First-principles data

| crystal | space group | case | theory | V/N [Å3/atom] |
|---|---|---|---|---|
| Ag3PSe4 | Pmn21 | -0.8% biaxial strain in the (100) plane | r2SCAN | 24 |